Calculated properties

Q: What does r²SCAN+rVV10 give for the reaction Hf(NH2)3* + F* + NH3(g) → Hf(NH2)4* + HF(g) at a top Hf atom (originally bonded to 6 F; already out on the surface, 6.3 Å from its lattice site) on fluorinated (-111) surface of monoclinic HfO₂ with 18.3 F atoms per nm² (rebuilt surface structure, A_cell = 1.31 nm²) (remark: not checked against measurements; the surface has many rebuilt forms, and lower ones may exist; the surface is metastable, as it has a lower form)?
A: The reaction energy of the ligand's uptake is 1.05 eV.

Q: What does HSE06 on r²SCAN geometries give for a Zn atom (bonded to 4 O; 3.81 Å from the defect) at an O vacancy (charge +2; the missing O was bonded to 2 Ga and 1 Zn; nearest metals Zn at 2.0 Å, Ga at 2.2 Å, Ga at 2.9 Å, Zn at 3.3 Å and Ga at 3.5 Å) in amorphous Ga-Zn oxide (Ga:Zn = 1:1) (remark: such values missed their lab check; a learned potential made the glass; the sign means little, as η is near 1)?
A: The quadrupole coupling C_Q of ⁶⁷Zn is 22.6 MHz.

Task: estimate the r²SCAN+rVV10 result for (Zn, Hf) co-doped layered hexagonal AlN with 8.33% Zn and 8.33% Hf on the cation sites, layers held flat (epitaxially strained to the (0001) plane of the wurtzite phase at -1% biaxial strain, single Al₄₀Zn₄Hf₄N₄₈ SQS).
Answer: effective coordination number of Al 3.3, mean bond length of Al 1.808 Å, effective coordination number of Zn 3.2, mean bond length of Zn 1.908 Å, effective coordination number of Hf 4.1 and mean bond length of Hf 1.993 Å

Task: estimate the RPBE on r²SCAN geometries result for Si_W substitutional defect in amorphous W₃₉Si₂₃N₃₈ (averaged over sites) (remark: not checked against measurements; a learned potential made the glass; sites were chosen for an easy hop of the host's atom).
Answer: barrier to hop into a neighbouring W vacancy 0.58 eV

Task: estimate the G0W0@ωB97X-D3(BJ)//ωB97X-D3(BJ) result for gaseous Ga(acac)3 (name: tris(acetylacetonato)gallium) (remark: not checked against measurements).
Answer: binding energy of occupied level 32 (counted from the highest, with levels of like energy grouped) 31.6 eV

Q: What does r2SCAN give for a •N≡Ga3 dangling bond with an added F, near the interface of Al₂SiO₅ on GaN(0001) (1.2 Å from the Al₂SiO₅/N-face GaN(000-1) interface (interface 2), on the GaN side) (remark: one site in one model; shallow levels aren't counted; a lower structure may be missing; the passivant doesn't stay bonded at the defect; the defect moves or rebonds away from this site; its depth differs with its charge)?
A: The stable charge with the Fermi level at the VBM of GaN is -1 e and the stable charge with the Fermi level at the CBM of GaN is -2 e.

Task: estimate the r2SCAN result for an Ca atom dissolved interstitially in amorphous Al₃O₃N (q = +2, cell-to-cell mean) (remark: a learned potential made the glass).
Answer: Bader charge of Ca (at the transition state of migration) 1.48 e, net spin moment (at the transition state of migration) 0.0 μB, distance from Ca to its nearest atom (at the transition state of migration) 2.14 Å and strain energy of the glass (at the transition state of migration) 3.12 eV

Q: What does harmonic transition-state theory on RPBE//rev-vdW-DF2 give for the reaction IrF2* + H* → IrF* + HF* on Ir(100)?
A: The log10 of the forward rate constant in s⁻¹ (200 °C, per site at unit coverages) is 7.3, the log10 of the forward rate constant in s⁻¹ (300 °C, per site at unit coverages) is 8.3, the log10 of the forward rate constant in s⁻¹ (400 °C, per site at unit coverages) is 9.0 and the log10 of the backward rate constant in s⁻¹ (300 °C, per site at unit coverages) is 3.2.

Q: What does RPBE//rev-vdW-DF2 give for the dissociation of adsorbed MoI into adsorbed Mo and I on Si-terminated Mo₅Si₃(110)?
A: The activation barrier from the adsorbed reactant is 1.29 eV.

Task: estimate the PBEsol on r²SCAN+rVV10 geometries result for an orthorhombic (Pca2_1) HfO₂(111) ferroelectric capacitor with Ru(0001) electrodes at zero bias (6 cation planes thick, hcp Ru strained to fit the film, abrupt single-domain model, polarization counted from cubic fluorite, with 1/2 O added and 1/2 H added for each outermost cation at its top interface) (remark: not checked against measurements).
Answer: difference between the polarities in the two interfaces' mean electron barrier (polarized up minus down) -0.16 eV and energy difference between the polarities (polarized up minus down) -0.24 J/m²

Task: estimate the ωB97M-V//r²SCAN+rVV10 result for the reaction Al* + 3 F* + NH3(g) → Al vacancy + AlF2(NH2)(g) + HF(g) at a top Al atom (originally bonded to 6 F) on α-AlF3(01-12) at its sixfold site (1.92 nm² cell) (remark: r2SCAN+rVV10 missed its lab check on which materials etch).
Answer: overall reaction energy per atom removed 6.34 eV

Task: estimate the G0W0@ωB97X-D3(BJ)//ωB97X-D3(BJ) result for gaseous MoCl(NH2) (name: amidochloromolybdenum) (remark: not checked against measurements).
Answer: binding energy of occupied level 1 (counted from the highest, with levels of like energy grouped) 8.2 eV, binding energy of occupied level 2 (counted from the highest, with levels of like energy grouped) 8.4 eV, binding energy of occupied level 3 (counted from the highest, with levels of like energy grouped) 9.1 eV, binding energy of occupied level 4 (counted from the highest, with levels of like energy grouped) 9.3 eV, binding energy of occupied level 5 (counted from the highest, with levels of like energy grouped) 10.6 eV and binding energy of occupied level 6 (counted from the highest, with levels of like energy grouped) 11.1 eV

Task: estimate the HSE06-D3(BJ)//r²SCAN+rVV10 result for the reaction O-H* + O-SnMe3* → (O)2SnMe2* + CH4 (later ligand exchange; following O-H* + SnMe4 → O-SnMe3* + CH4; the grafted Sn is bonded to one O of the surface) on amorphous SiO₂ with a surface OH density of 4.1 nm⁻² (1.45 nm² supercell) (remark: one patch of a glass that a learned potential made).
Answer: theoretical gap of the thin slab with its surface states (before the step) 6.32 eV, highest occupied level of the slab (before the step, relative to vacuum) -7.68 eV, lowest unoccupied level of the slab (before the step, relative to vacuum) -1.36 eV and theoretical gap of the thin slab with its surface states (at the transition state) 5.68 eV

Task: estimate the r²SCAN with HSE06 band edges result for a Li atom occupying an Al lattice site (LiAl) in ordered In₀.₂₅Al₀.₇₅P [P-43m] (ordered compound, μ_i set to the pure elements) (remark: not checked against measurements).
Answer: formation energy with Fermi level in mid gap 1.93 eV and most stable charge with Fermi level in mid gap -2 e

Q: What does r²SCAN+rVV10 give for β-Si3N4(10-10) with 4.5 NH2 and 4.5 NH per nm², after adsorbing 0.8 HF per nm² (1.32 nm² cell)?
A: The mean Bader charge (added F bonded to 1 Si) is -0.89 e and the mean F-Si bond length (added F bonded to 1 Si) is 1.622 Å.

Task: estimate the harmonic transition-state theory on RPBE//rev-vdW-DF2 result for SiH₃CH₃* → CH₃* + SiH₃* on Si-terminated NiSi₂(111) with 1.7 PF₃ nm⁻² preadsorbed (surface cell area 1.15 nm²) (remark: an adsorbed state may be short-lived).
Answer: log10 of the backward rate constant in s⁻¹ (300 °C, per site at unit coverages) -11.6

Task: estimate the r²SCAN on r²SCAN+rVV10 geometries result for intact adsorbed Ru(EtCp)2 on Ru(0001), with a full layer of H in fcc hollows (coverage 0.99 per nm²).
Answer: work function with the adsorbate 4.58 eV

Q: What does r²SCAN+rVV10 give for one P atom on free-standing pristine monolayer 1H-WSe2 (at the transition state for passing through) (remark: bonds of the sheet break open)?
A: The harmonic wavenumber of the guest with the sheet held still (highest mode) is 558 cm-1, the harmonic wavenumber of the guest with the sheet held still (2nd highest mode) is 441 cm-1 and the harmonic wavenumber of the guest with the sheet held still (3rd highest mode) is 218 cm-1.

Task: estimate the HSE06 on r²SCAN+rVV10 geometries result for rocksalt-structured AlN with 12.5% of its cation sites taken by Be and 12.5% by Hf (fully relaxed Al₃₆Be₆Hf₆N₄₈ supercell, one special quasi-random structure) (remark: not checked against measurements).
Answer: highest filled level relative to the wurtzite phase's (aligned at the anions) 0.23 eV and lowest empty level relative to the wurtzite phase's (aligned at the anions) 0.01 eV

Q: What does HSE06 on r²SCAN geometries give for an H atom (neighbours In at 1.83 Å (which has 5 O), In at 1.97 Å (4 O); nearest O at 2.79 and 2.79 Å) at an O vacancy holding one H (charge 0; as H on metal; the missing O was bonded to 3 In; nearest metals In at 2.0 Å, In at 2.1 Å, In at 2.1 Å, Ga at 3.5 Å and In at 3.8 Å) in amorphous In-Ga-Zn oxide (In:Ga:Zn = 3:1:1) (remark: a learned potential made the glass; it may ionize in a larger cell; this form is never the stable one in HSE06)?
A: The net s spin on the atom (in its PAW sphere) is 0.023 electrons.

Task: estimate the PBEsol on HSE06 geometries result for a Mg atom occupying a Hf lattice site neighboring a W atom occupying a Hf lattice site (MgHf–WHf) in monoclinic hafnium oxide (charge -1, spin 1/2, about C1 symmetry, nucleus: W with 7 O at 1.86 to 2.22 Å, part of the defect and with the most spin).
Answer: net spin on the atom (in its Voronoi cell) 0.690 electrons

Q: What does HSE06 on r²SCAN geometries give for Si-rich a-SiN:H (13% H) containing one added Ga atom (averaged over cells with only the lowest-energy site of each counted) (remark: not checked against measurements; the glass is a bond-switching model)?
A: The transition level above valence band (+1/0) is 2.23 eV.

Q: What does ωB97M-V//r²SCAN+rVV10 give for the reaction Sn(PEt3)* + 4 F* → Sn vacancy + SnF4(PEt3)(g) at a top Sn atom (originally bonded to 6 F) on SnF₄ surface with (001) orientation (1.65 nm² surface cell) (remark: not checked against measurements; a state may be metastable)?
A: The desorption energy of the etch product is 5.42 eV.

Task: estimate the PBEsol result for Ta interfacial diffusion along the coincidence boundary between Cu(111) and 3C-SiC(111) terminated by Si (surface cell ratio 13:9, misorientation 13.9°, ε1 = -1.4% and ε2 = -1.4% in SiC) (remark: the same calculation in r2SCAN missed its lab check; an idealized interface).
Answer: energy of the substitutional Ta above the most stable state of Ta there 0.00 eV and energy of the pair of substitutional Ta and a vacancy on Cu sites above the most stable state of Ta there 1.02 eV

Task: estimate the r²SCAN with HSE06 band edges result for interstitial Ni in cubic Sc2O3 [Ia-3] (with the pure elements as reservoirs) (remark: a lower state may be missing; not checked against measurements).
Answer: formation energy with Fermi level in mid gap 2.59 eV and most stable charge with Fermi level in mid gap 2 e

Task: estimate the ωB97M-V//ωB97X-D3(BJ) result for gaseous CrF5 (name: chromium pentafluoride) (remark: not checked against measurements; unsure, as CCSD(T) disagrees).
Answer: vertical ionization energy 13.25 eV

Task: estimate the PBEsol on r²SCAN geometries result for W-site V in amorphous W₃₉Si₂₃N₃₈ (averaged over sites) (remark: not checked against measurements; a learned potential made the glass).
Answer: substitution energy (against bulk V and bulk W) -1.04 eV

Task: estimate the r²SCAN+rVV10//rev-vdW-DF2 result for the reaction Si3H8* → SiH3SiH2SiH2* + H* on Ni/Si-terminated NiSi(111) precovered with 1.9 Me-amd per nm² (1.54 nm² cell, Me-amd: N,N'-dimethylacetamidinate) (remark: the same calculation in rev-vdW-DF2 missed its lab check on clean surfaces' barriers; the layer rearranges into a higher form than its reference, and a lower one may exist; an adsorbed state may be short-lived; it may split as it lands; the search may have missed a lower arrangement of the layer; the saddle is mainly another motion than the bond's breaking; a reactant or product has no intact minimum).
Answer: activation barrier from the adsorbed reactant 0.27 eV

Q: What does rev-vdW-DF2 give for the surface reaction Al(C₂H₅)₂I* → Al(C₂H₅)₂* + I* over η2-CuAl(001) (Al/Cu termination, b < c < a setting) (remark: the saddle has no imaginary mode on a rigid slab)?
A: The Al-I distance in the transition state (breaking bond) is 4.11 Å, the net Bader charge on the adsorbate in the transition state is -0.35 e and the zero-point correction to the forward barrier is -0.01 eV.

Task: estimate the PBEsol on r²SCAN+rVV10 geometries result for a (111) superlattice of perovskite BaTiO3 and CaTiO3 (2 and 2 cation planes in turn, stress-free, space group R3, pseudocubic axes a ≤ b ≤ c) (remark: not checked against measurements).
Answer: mean Born effective charge of Ti along a 6.46 e, mean Born effective charge of Ti along b 6.46 e, mean Born effective charge of Ti along c 6.46 e, mean Born effective charge of O along a -3.04 e, mean Born effective charge of O along b -3.04 e and mean Born effective charge of O along c -3.04 e

Q: What does RPBE on rescaled r²SCAN geometries give for Cl migration by the interstitial mechanism in Mo3Si [Pm-3n] (remark: not checked against measurements; one hop wasn't confirmed by a DFT saddle, so a barrier may be higher)?
A: The migration barrier for diffusion in three dimensions (without zero-point energy) is 0.20 eV and the migration barrier for diffusion in three dimensions (with zero-point energy from r2SCAN) is 0.18 eV.

Q: What does HSE06 give for a Ca atom occupying a Ga lattice site neighboring a Fe atom occupying a Ga lattice site (CaGa–FeGa) in wurtzite gallium nitride (charge +1, spin 5/2, about Cs symmetry, nucleus: Ca with 4 N at 2.20 to 2.31 Å, part of the defect, 3.2 Å from the atom with the most spin) (remark: the ground state is unsure; the isotropic part lacks core polarization)?
A: The principal ⁴³Ca hyperfine value (smallest in size) is -1.54 MHz, the principal ⁴³Ca hyperfine value (middle in size) is -2.31 MHz and the principal ⁴³Ca hyperfine value (largest in size) is -5.96 MHz.